Computed values

NaPtZn (P4/nmm, #129) / r2SCAN meta-GGA / atomic volume 19.6 Å³ per atom
KNiC2 (P4/mmm) / r2SCAN+rVV10 / atomic volume 21.8 Å³ per atom